At the r²SCAN+rVV10 level, Ni ad-cluster of 4 atoms on Cu(111) (lowest-energy structure found, unreacted with the surface) (remark: this method missed its lab check) shows an energy gain per atom on clustering of isolated adatoms (positive if clustering is favorable) of 0.58 eV, an energy to remove one atom from the cluster as an isolated adatom of 0.80 eV, a formation energy per metal atom (reference: bulk metal) of 1.13 eV, a binding energy per atom relative to free atoms (positive = bound) of 3.72 eV and an energy to split into supported clusters of 2 and 2 atoms of 1.43 eV.

At the r²SCAN+rVV10 level, a 2-atom Rh cluster on Si(110), with one H on each top Si atom (lowest form found, including any reaction with the surface) (remark: this method missed its lab check; it reacts with the surface, and a lower structure may well be missing) shows an energy gain per atom on clustering of isolated adatoms (positive if clustering is favorable) of 0.53 eV, a formation energy per metal atom (reference: bulk metal) of 1.04 eV and a binding energy per atom relative to free atoms (positive = bound) of 4.75 eV.

According to r²SCAN+rVV10, a 4-atom Ag cluster on α-cristobalite SiO2(101) with 4.9 F per nm² (lowest form found, unreacted with the surface) (remark: this method missed its lab check) has an energy gain per atom on clustering of isolated adatoms (positive if clustering is favorable) of 1.20 eV, an energy to remove one atom from the cluster as an isolated adatom of 2.07 eV, a formation energy per metal atom (reference: bulk metal) of 1.73 eV, a binding energy per atom relative to free atoms (positive = bound) of 1.45 eV and an energy to split into supported clusters of 2 and 2 atoms of 1.27 eV.

At the DFT-PBEsol level, Co_3/RuO2(110) (clean surface) (lowest-energy structure found, unreacted with the surface) (remark: the same calculation in r2SCAN+rVV10 missed its lab check; rests on an intact structure that is metastable against reacting with the surface; the slab's magnetism may be an artefact) shows an energy gain per atom on clustering of isolated adatoms (positive if clustering is favorable) of 0.51 eV, an energy to remove one atom from the cluster as an isolated adatom of 1.14 eV, a formation energy per metal atom (reference: bulk metal) of 1.28 eV and a binding energy per atom relative to free atoms (positive = bound) of 4.54 eV.

According to RPBE, a 2-atom Al cluster on bare NiSi(010), in the setting Pnma, whose b is the shortest axis (putative ground state, reactive adsorption included) (remark: the same calculation in r2SCAN+rVV10 missed its lab check; may include a change of the surface itself; it reacts with the surface, and a lower structure may well be missing; the thin slab distorts; the surface is metastable, as it has a lower form) has an energy gain per atom on clustering of isolated adatoms (positive if clustering is favorable) of -0.07 eV, a formation energy per metal atom (reference: bulk metal) of -0.57 eV and a binding energy per atom relative to free atoms (positive = bound) of 3.73 eV.

According to r²SCAN+rVV10, Au_5 on TiN(111) whose next N layer is fully replaced by O (lowest-energy structure found, unreacted with the surface) (remark: this method missed its lab check; a larger cell may hold a lower, longer shape; rests on an intact structure that is metastable against reacting with the surface; an idealized termination) has an energy gain per atom on clustering of isolated adatoms (positive if clustering is favorable) of 1.72 eV, an energy to remove one atom from the cluster as an isolated adatom of 2.44 eV and an energy to split into supported clusters of 3 and 2 atoms of 1.86 eV.

According to RPBE, a 5-atom Cu cluster on Ir(111) (lowest form found, unreacted with the surface) (remark: the same calculation in r2SCAN+rVV10 missed its lab check) has an energy gain per atom on clustering of isolated adatoms (positive if clustering is favorable) of 0.19 eV, an energy to remove one atom from the cluster as an isolated adatom of 0.31 eV, a formation energy per metal atom (reference: bulk metal) of 0.10 eV, a binding energy per atom relative to free atoms (positive = bound) of 2.93 eV and an energy to split into supported clusters of 3 and 2 atoms of 0.42 eV.

According to r²SCAN+rVV10, 3-atom Ru cluster on clean Ge(100), p(2×2) asymmetric-dimer reconstruction (putative ground state, reactive adsorption included) (remark: this method missed its lab check; an atom lies within the surface; may include a change of the surface itself; it reacts with the surface, and a lower structure may well be missing) has an energy gain per atom on clustering of isolated adatoms (positive if clustering is favorable) of 1.68 eV.